Simulation summary

Sb_Ta in a-Ir45Ta55 (average over sites) was studied in PBEsol on r²SCAN geometries (remark: not checked against measurements; a learned potential made the glass; only 2 sites gave a value; sites were chosen for an easy hop of the host's atom), where its binding energy to a neighbouring Ta vacancy (positive if they attract) equals 0.48 eV and its barrier to hop into a neighbouring Ta vacancy equals 0.06 eV.
Within r²SCAN-D4//ωB97X-D3(BJ), the Al(CH3O)(CH3)Cl···CH3OH precursor complex on the gas-phase protolysis pathway to Al(CH3O)2Cl + CH4 (spin singlet) (remark: not checked against measurements) is found to have an enthalpy at 298 K relative to the separated reactants of -97.8 kJ/mol.
the aqueous-phase HF attack that cleaves the Ti–O bond of the Ti-silicate model cluster Ti(OSiH3)2(OH)-OSiH3 (3 added explicit waters, c(etchant) = 1 mol/L, via initial addition of the new group to the metal) was studied in PBE0-D3(BJ)/SMD//B3LYP-D4 (remark: this method missed its lab check; includes the metal's uptake of water; the metal may hold too few waters; forms with a further bridge, which can be much lower, were left out), where its Gibbs energy of the reactant complex relative to the separated reactants (25 °C) equals 15.0 kJ/mol, its Gibbs energy of the first transition state relative to the separated reactants (Ti-F forms and H transfer, 25 °C) equals 33.5 kJ/mol, its Gibbs energy of the first intermediate relative to the separated reactants (with the bond whole and a new group other than water on the metal, 25 °C) equals -18.2 kJ/mol, its Gibbs energy of the second transition state relative to the separated reactants (H transfer, 25 °C) equals 15.9 kJ/mol, its Gibbs energy of the second intermediate relative to the separated reactants (with the bond whole and a new group other than water on the metal, 25 °C) equals 8.3 kJ/mol and its Gibbs energy of the third transition state relative to the separated reactants (Ti-O breaks, 25 °C) equals 28.5 kJ/mol.
The point defect Re_Ga in monoclinic InGaZnO4 [P2/m, #10] (Ga and Zn ordered in rows, charge +2, spin 1, about Cs symmetry, nucleus: Re with 5 O at 1.81 to 2.10 Å, part of the defect and with the most spin) was studied in HSE06, where its net spin on the atom (in its Voronoi cell) equals 1.434 electrons, its net s spin on the atom (in its PAW sphere) equals 0.014 electrons, its net p spin on the atom (in its PAW sphere) equals 0.006 electrons and its net d spin on the atom (in its PAW sphere) equals 1.476 electrons.
Within RPBE ΔSCF on r²SCAN+rVV10 geometries, a Mo atom (bonded to 6 C, and to 2 Ta of the surface) of intact adsorbed Mo(CO)6 on adsorbate-free Ta(110) (surface coverage 0.81 nm⁻²) (remark: its lab check passed, but had no case like this; its calibration, in a metal, may not carry over; less sure for a transition metal in a compound) is found to have a core-level Mo 3d5/2 binding energy (from the Fermi level, calibrated to one measured line) of 228.09 eV.
Within LAK on r²SCAN geometries, an O atom (bonded to 4 In at 2.12 to 2.31 Å) in amorphous In-Ga-Zn oxide (In:Ga:Zn = 3:2:1) (defect-free, quenched sample 7) (remark: such values missed their lab check; a learned potential made the glass) is found to have a quadrupole coupling C_Q of ¹⁷O of -1.77 MHz.
The point defect Gd_Ba in tetragonal BaTiO3 was studied in DD-RSH-CAM (remark: the perfect host is probably unstable at 0 K; a further charge may be stable; this method missed its lab check), where its highest stable charge equals 1 e and its lowest stable charge equals 0.00 e.
Within r²SCAN+rVV10//rev-vdW-DF2, the reaction Pt(CH3)2(cod)(g) + CH3CH(CH3)OH(g) → Pt(s) + CH3C(CH3)O(g) + 5 C2H2(g) + 5 H2(g) (cod: 1,5-cyclooctadiene) (remark: this method missed its lab check, putting depositions too far uphill) is found to have an electronic reaction energy of 14.37 eV, a reaction free energy with each gas at 1 bar (200 °C) of 6.41 eV, a reaction free energy with each gas at 1 bar (300 °C) of 5.06 eV and a reaction free energy with each gas at 1 bar (400 °C) of 3.70 eV.
Within r2SCAN, one impact of a neutral 25 eV Xe atom on Si(100)-(2×1) with F-saturated dimers (1 F on each dimer Si) (incident along the surface normal, aim point 0.1 Å from the topmost Si, trajectory 0.59 Å from F (1.5 Å above the top) and 0.10 Å from a top Si, T = 0 K) (remark: not checked against measurements; one trajectory, not a mean) is found to have a lasting energy change (of the relaxed slab and whatever left it, at rest, over the untouched slab and the free projectile) of 6.74 eV.
Within r²SCAN-D4/SMD//B3LYP-D4 with no outer waters and a literature proton hydration energy, the [VOF2(H2O)3]/[VF2(OH)2(H2O)2]⁻ half-cell couple (aq) (remark: the same calculation in ωB97M-V/SMD missed its lab check; the method's mean absolute error on like measurements is 0.26 V) is found to have a standard reduction potential vs SHE of -0.66 V.
An O atom (bonded to 3 Ga at 1.83 to 1.96 Å) in amorphous Ga-Zn oxide (Ga:Zn = 2:1) (defect-free, quenched sample 6) was studied in LAK on r²SCAN geometries (remark: such values missed their lab check; a learned potential made the glass), where its quadrupole coupling C_Q of ¹⁷O equals 5.17 MHz.
Within HSE06 ΔSCF on r²SCAN+rVV10 geometries, an N atom (in C4H12HfN2; bonded to 2 C and Hf, and to Hf of the surface) of the adsorbed product of the step Hf(NMe2)3* → Hf(NMe2)2* + NMe2* (earlier: Hf(NMe2)4 dissociates at its bond to NMe2) on HfO2(-111) (monoclinic, clean surface) (surface coverage 0.76 nm⁻²) (remark: not checked against measurements; the product may have lower forms) is found to have a core-level N 1s binding-energy shift (relative to N bonded to 2 C and Hf in gaseous Hf(NMe2)4) of 0.29 eV.
The band of the C-H stretch of CH3 bonded to two Mo and Pt (the 3rd highest in wavenumber of 3 such; one mode per cell) at the reacting site after the step Pt(MeCp)Me3 → Pt(MeCp)Me2* + Me* on adsorbate-free Mo(110) (1.1 nm² surface cell) was studied in rev-vdW-DF2 (remark: not checked against measurements; other bonds also changed, which the equation doesn't show; the product may have lower forms), where its infrared intensity (per cell, field normal to the surface) equals 1.0 km/mol.
An O atom (neighbours Zn at 2.05 Å (which has 5 O), Zn at 2.08 Å (4 O), Zn at 2.09 Å (4 O), Zn at 2.11 Å (5 O), Zn at 2.36 Å (6 O)) in amorphous In-Zn oxide (In:Zn = 1:2) (defect-free, quenched sample 3, 1 eV broadening, energy scale calibrated to ZnO's measured peak) was studied in LAK with a full core hole on r²SCAN geometries (remark: not checked against measurements; a learned potential made the glass), where its peak cross-section of the O K-edge absorption (1st of 3 peaks) equals 1.43 Mb, its peak cross-section of the O K-edge absorption (2nd of 3 peaks) equals 0.61 Mb and its peak cross-section of the O K-edge absorption (3rd of 3 peaks) equals 0.37 Mb.
gaseous GaF2(OH) (name: difluoro(hydroxo)gallium) was studied in binary-encounter-Bethe (BEB) theory on Hartree-Fock orbitals with an ωB97M-V threshold (remark: this method missed its lab check), where its peak total electron-impact ionization cross section equals 6.04 Å².
Within rev-vdW-DF2//r²SCAN+rVV10, the etch step (*Ge)2GeH2 → the surface without it + GeH2(g) (GeH2 leaving; once the site has reacted with 1 H2) on Ge(111) with a single hydrogen atom chemisorbed on each first-layer germanium atom (cell area 1.25 nm²) (remark: r2SCAN+rVV10 missed its lab check on desorption; includes the relief of any strain from the step before) is found to have a reaction energy (to the separated products) of 2.78 eV.
The tungsten impurity atom on the (0001) facet of hexagonal Ru [P63/mmc, #194] (W terrace adatom in the fcc position, close-packed type A step with a fourfold microfacet, unreconstructed (01-19) vicinal slab, step types alternating between A and B, terraces of mean width 10.5 Å, 8.1 Å of step length per W atom) was studied in PBEsol, where its height above the unrelaxed terrace equals 1.68 Å and its shortest W-Ru distance equals 2.33 Å.
Within HSE06, the point defect Pt_Al in cubic Ga7AlAs8 [F-43m, #216] (ordered alloy, chemical potentials referenced to the elemental phases) (remark: a hybrid suits this metal reservoir poorly; not checked against measurements) is found to have a formation energy with Fermi level in mid gap of 2.27 eV, a most stable charge with Fermi level in mid gap of 0.00 e, a formation energy with Fermi level at valence band top (charge +1) of 1.97 eV, a formation energy with Fermi level at valence band top (charge 0) of 2.27 eV, a formation energy with Fermi level at valence band top (charge -1) of 3.01 eV and a formation energy with Fermi level at valence band top (charge -2) of 4.31 eV.
Within PW6B95-D3(BJ)//ωB97X-D3(BJ), the gas-phase oxidative addition WCp2 + H2S → WHCp2(SH) (remark: the same calculation in ωB97M-V missed its lab check on transition metals' reaction enthalpies; strong spin-orbit coupling is left out) is found to have a reaction enthalpy at 298 K of -201.3 kJ/mol.
MgZnO2 (Pmc21) with Sn on 3.12% of the Zn sites (6.6×10²⁰ cm⁻³) (ordered alloy, periodic array of neutral dopants, at the undoped r2SCAN lattice, no spin-orbit coupling) was studied in TASK on r²SCAN geometries (remark: not checked against measurements; the conduction band edge is ill-defined), where its shift on doping of the lowest level into which the conduction band edge splits equals -1.751 eV, its spectral weight of the lowest level into which the conduction band edge splits equals 17 %, its shift on doping of the second-lowest level into which the conduction band edge splits equals 0.233 eV and its spectral weight of the second-lowest level into which the conduction band edge splits equals 81 %.
The point defect Ag_Al in trigonal Ni2Al3 [P-3m1, #164] (energetically preferred site among the inequivalent ones) was studied in r2SCAN (remark: not checked against measurements), where its solution energy (against bulk Ag and bulk Al) equals 1.87 eV.
Within PBEsol on r²SCAN geometries, an extra Ir atom in amorphous La2O3 (mean over cells' lowest sites) (remark: not checked against measurements; a learned potential made the glass) is found to have a transition level above valence band (+3/+2) of 1.03 eV and a transition level above valence band (+2/+1) of 1.63 eV.
Within RPBE, an ordered alloy with Mg on 1 of 16 Cu sites in Cu [Fm-3m] (neutral Cu15Mg cell of symmetry Im-3m, in tension along [110], other stresses relaxed) (remark: not checked against measurements; earlier instabilities weren't tested) is found to have an ideal tensile strength (first peak of the true stress) of 3.82 GPa, an engineering tensile strain at the peak stress of 7.5 % and a change in the ideal tensile strength from the pure host's of -13.9 %.
Within r²SCAN molecular dynamics, the S recoil in WS2 (2H phase, CN = 3 (W), 150-atom supercell, T = 0 K, r2SCAN+rVV10 lattice parameters, v₀ ∥ [0.8 -1 0.2 -0.14], 60° from a bond axis, miss distance 1.4 Å to the S atom 2.8 Å ahead, single MD trajectory, 14.3 eV PKA) is found to have a potential energy over the perfect crystal's (at 40.05 fs) of 8.09 eV, a potential energy over the perfect crystal's (at 58.88 fs) of 11.28 eV, a potential energy over the perfect crystal's (at 90.58 fs) of 11.15 eV, a potential energy over the perfect crystal's (at 130.73 fs) of 9.75 eV, a potential energy over the perfect crystal's (at 197.23 fs) of 10.71 eV and a potential energy over the perfect crystal's (at 296.9 fs) of 9.83 eV.
a Si3≡Si• dangling bond near the HfO2/Si(001) interface (0.6 Å into the Si from interface 1, the upper (001) face of Si against HfO2, total charge 0, reaction: Si• + HCl → Si-Cl + H) was studied in r2SCAN (remark: one path at one site in one model; the bonds that change differ from those named; the released atom ends up bonded, not free; more than one step, with one saddle converged; not checked against measurements), where its energy of the transition state relative to the neutral dangling bond alone and HCl in the gas equals 1.09 eV.
The 16 O atoms (those within 4 Å of the defect) at an O vacancy holding one H (charge -1; as H on metal; the missing O was bonded to 1 In and 3 Zn; nearest metals Zn at 1.9 Å, Zn at 2.1 Å, Zn at 2.1 Å, In at 2.2 Å and Zn at 3.1 Å) in amorphous In-Zn mixed oxide with a molar In-to-Zn ratio of 1:3 was studied in r2SCAN (remark: not checked against measurements; a learned potential made the glass; it may ionize in a larger cell; metals trap two of the electrons, and in HSE06 such forms are almost never as stable as charge +1; without the cell's charged background, about 0.2 eV higher per unit of positive charge), where its mean initial-state O 1s binding-energy shift (relative to the same atoms without the defect) equals -0.02 eV.
The reaction Ti(dmae)* + Hdmae(g) → Ti(dmae)2* + H* (on O) (dmae = 2-dimethylaminoethoxide) at a top Ti atom (originally bonded to 5 O) on bare (110) surface of rutile TiO2 (1.15 nm² supercell) was studied in rev-vdW-DF2//r²SCAN+rVV10 (remark: not checked against measurements; a state may be metastable; crowded by its periodic images; sensitive to the slab's thickness), where its reaction energy of the ligand's uptake equals -0.35 eV.
The (H_i–H_i) defect complex in theta-Al2O3 (+1 charge state, S = 1/2, symmetry close to C1) was studied in DD-PBE0 on HSE06 geometries (remark: this charge is never the stable one), where its net spin on all the Al atoms equals 0.07 electrons, its net spin on all the H atoms equals 0.56 electrons and its net spin on all the O atoms equals 0.37 electrons.
A C atom (in C5H5O3Ru; bonded to H, 2 C and Ru; one of 3 alike) of the adsorbed product of the step O-Ru(C5H5)* + O3 → O-Ru(C5H5O3)* (earlier: RuCp2 binds at O-H and loses Cp as CpH) on OH-terminated α-cristobalite SiO2(101) bearing 4.9 single Si–OH groups per square nanometer (surface coverage 0.61 nm⁻²) was studied in r²SCAN ΔSCF on r²SCAN+rVV10 geometries (remark: not checked against measurements; the product may have lower forms), where its core-level C 1s binding-energy shift (relative to C bonded to H, 2 C and Ru in gaseous RuCp2) equals 0.19 eV, its initial-state part of the C 1s shift (relative to C bonded to H, 2 C and Ru in gaseous RuCp2) equals 0.84 eV and its final-state (screening) part of the C 1s shift (relative to C bonded to H, 2 C and Ru in gaseous RuCp2) equals -0.65 eV.
a Ge dangling bond back-bonded to three Si atoms near the SiO2/relaxed Si0.75Ge0.25(001) interface (0.5 Å into the Si0.75Ge0.25 from interface 2, total charge 0, reaction: Ge• + NH3 → Ge-NH2 + H) was studied in r2SCAN (remark: one path at one site in one model; the bonds that change differ from those named; the released atom ends up bonded, not free; the products have a lower arrangement; only H's modes are counted; not checked against measurements), where its zero-point correction to the forward barrier (with hydrogen) equals -0.237 eV, its zero-point correction to the forward barrier (with deuterium) equals -0.168 eV, its zero-point correction to the reverse barrier (with hydrogen) equals -0.070 eV, its zero-point correction to the reverse barrier (with deuterium) equals -0.050 eV, its zero-point correction to the reaction energy (with hydrogen) equals -0.167 eV and its zero-point correction to the reaction energy (with deuterium) equals -0.118 eV.
A Ti atom (in C8H25N4Ti; bonded to 4 N, and to O of the surface) of reacted Ti(NMe2)4 (turned into C8H25N4Ti (with H from the slab, on O)) on (0001) surface of β-Si3N4 with OH and NH coverages of 6.0 and 6.0 nm⁻² (surface coverage 0.67 nm⁻²) was studied in r²SCAN on r²SCAN+rVV10 geometries (remark: the surface is metastable, as it has a lower form; other products may be lower), where its Bader charge of Ti (ground state) equals 2.08 e, its Bader charge of Ti (with the core hole, counting its charge) equals 1.80 e and its adsorbate's gain of Bader electrons with the core hole (which overstates the charge transfer) equals 0.15.
An O atom (neighbours Zn at 1.93 Å (which has 4 O), Zn at 2.11 Å (4 O), In at 2.18 Å (5 O), In at 2.33 Å (5 O); 2.49 Å from the defect) at an O vacancy (charge +2; the missing O was bonded to 1 In and 3 Zn; nearest metals Zn at 2.2 Å, In at 2.3 Å, Zn at 2.5 Å, Zn at 2.5 Å and Zn at 3.4 Å) in amorphous mixed oxide of indium, gallium and zinc in the atomic proportions 3:1:2 (broadening = 1 eV, energy calibrated to expt. ZnO peak) was studied in r²SCAN with a full core hole (remark: such values missed their lab check; a learned potential made the glass), where its onset of the O K-edge absorption (where the cross-section reaches 0.25 Mb) equals 531.25 eV, its centroid of the O K-edge absorption (over 528 to 548 eV) equals 538.33 eV, its peak energy of the O K-edge absorption (1st of 5 peaks) equals 532.4 eV, its peak energy of the O K-edge absorption (2nd of 5 peaks) equals 533.8 eV, its peak energy of the O K-edge absorption (3rd of 5 peaks) equals 535.4 eV and its peak energy of the O K-edge absorption (4th of 5 peaks) equals 539.4 eV.